Calculated properties

1. LiTlAlF5 in Cc, monoclinic, element: Al: DFT (r2SCAN) main component Vzz of the aluminum EFG tensor 2.62 10²¹ V/m², Al quadrupolar asymmetry parameter ηQ 0.35, CQ(²⁷Al) 9.30 MHz, highest zero-field quadrupole transition frequency of aluminum-27 2.73 MHz